- aqueous cleavage of the Ta-N bond of TaO(OH)2-NHTaO(OH)2 (a cluster model of the oxidised surface of a nitride of Ta) by HO2⁻ (keeping its O-O bond), 3 extra explicit H2O, [etchant] = 1 M, incoming ligand coordinates to the metal first: ωB97M-V/C-PCM//B3LYP-D4 (remark: this method missed its lab check; the change with temperature is unreliable; a lower path may exist; the metal has fewer neighbors than in many solids, so may react far more easily than its film; the metal may hold too few waters; ωB97M-V's barriers on metals are below measured ones; forms with a further bridge, which can be much lower, were left out) log10 of the Eyring rate per bond in s⁻¹ (80 °C, 1 mol/L of etchant) 3.3
- wet-chemical oxidation of SiGe by aqueous peracetic acid as modeled at the Ge-H bond of the GeH(SiH3)F-H cluster, 3 extra explicit H2O, [etchant] = 1 M, multistep oxidation pathway: LC-ωPBE-D3(BJ)/SMD//B3LYP-D4 (remark: this method missed its lab check; the change with temperature is unreliable; B3LYP-D4 and ωB97M-V disagree, so the saddle may be misplaced; ωB97M-V's barriers for Ge and SiGe are far above those from measured etch rates) log10 of the Eyring rate per bond in s⁻¹ (80 °C, 1 mol/L of etchant) -11.1
- W-O bond breaking by HF(aq) in WO3 modeled as a WO2(OH)-OWO2OH cluster, 3 extra explicit H2O, [etchant] = 1 M, incoming ligand coordinates to the metal first: PBE0-D3(BJ)/SMD//B3LYP-D4 (remark: this method missed its lab check; the change with temperature is unreliable; the metal has fewer neighbors than in many solids, so may react far more easily than its film; the metal may hold too few waters; ωB97M-V's barriers on metals are below measured ones; forms with a further bridge, which can be much lower, were left out) log10 of the Eyring rate per bond in s⁻¹ (80 °C, 1 mol/L of etchant) 6.7
- H3O⁺-assisted cleavage of the Y–O bond by HF in water for the YF2(H2O)-OY(OH)2(H2O) cluster model of Y2O3, route starting with metal binding of the new group, in 1 M pre-associated etchant with 3 extra explicit solvent waters: LC-ωPBE-D3(BJ)/SMD//B3LYP-D4 (remark: this method missed its lab check; the change with temperature is unreliable; the metal has fewer neighbors than in many solids, so may react far more easily than its film; the metal may hold too few waters; ωB97M-V's barriers on metals are below measured ones; forms with a further bridge, which can be much lower, were left out) log10 of the Eyring rate per bond in s⁻¹ (80 °C, 1 mol/L of preassociated etchant) 7.0
- H3PO4-assisted hydrolysis of the Si–N bond of Si(OH)2-NH in the Si(OH)2NH(SiH2NH)3 ring (a silicon nitride cluster model) in aqueous solution, 3 additional explicit water molecules, 1 M etchant, associative mechanism: LC-ωPBE-D3(BJ)/SMD//B3LYP-D4 (remark: this method missed its lab check; the change with temperature is unreliable; ωB97M-V's Si-N barriers are far below those from measured etch rates) log10 of the Eyring rate per bond in s⁻¹ (80 °C, 1 mol/L of etchant) 4.0, log10 of the Eyring rate per bond in s⁻¹ (160 °C, 1 mol/L of etchant) 3.6
- Si-H bond breaking by aqueous OH⁻ etchant on silicon (SiH(SiH3)2-H cluster model), 1 further explicit water, etchant at 1 mol/L, associative path: LC-ωPBE-D3(BJ)/SMD//B3LYP-D4 (remark: this method missed its lab check; the change with temperature is unreliable; with so few waters the separated reactants lie too high, so the etchant seems too reactive) log10 of the Eyring rate per bond in s⁻¹ (80 °C, 1 mol/L of etchant) 4.6
- the aqueous cleavage of the Ge-H bond of GeH(SiH3)(OH)-H (a cluster model of SiGe) by water, 3 further explicit waters, in pure water, direct path with no adduct: r2SCAN-D4/SMD//B3LYP-D4 (remark: this method missed its lab check; the change with temperature is unreliable; ωB97M-V's barriers for Ge and SiGe are far above those from measured etch rates) log10 of the Eyring rate per bond in s⁻¹ (80 °C, in pure water) -8.4, log10 of the Eyring rate per bond in s⁻¹ (160 °C, in pure water) -5.9
- reaction Si(SiH3)2(OH)-SiH3 + HF (Si-Si cleavage, aqueous, Si cluster model), 2 additional explicit water molecules, 1 M etchant, associative mechanism: r2SCAN-D4/SMD//B3LYP-D4 (remark: this method missed its lab check; the change with temperature is unreliable) log10 of the Eyring rate per bond in s⁻¹ (80 °C, 1 mol/L of etchant) -3.8
- Si–C bond-breaking reaction of Si(OH)3-CH2Si(OH)3 (a cluster modeling SiC or SiCO) with OH⁻ in water, 3 additional explicit water molecules, 1 M etchant, associative mechanism: LC-ωPBE-D3(BJ)/SMD//B3LYP-D4 (remark: this method missed its lab check; the change with temperature is unreliable) log10 of the Eyring rate per bond in s⁻¹ (80 °C, 1 mol/L of etchant) -4.8
- scission by aqueous HF2⁻ of the Ti–N bond in a Ti(OH)3-NH2 cluster modeling the oxidized surface of titanium nitride, 3 extra explicit H2O, [etchant] = 1 M, incoming ligand coordinates to the metal first: r2SCAN-D4/SMD//B3LYP-D4 (remark: this method missed its lab check; the change with temperature is unreliable; the metal has fewer neighbors than in many solids, so may react far more easily than its film; the metal may hold too few waters; ωB97M-V's barriers on metals are below measured ones) log10 of the Eyring rate per bond in s⁻¹ (80 °C, 1 mol/L of etchant) 9.6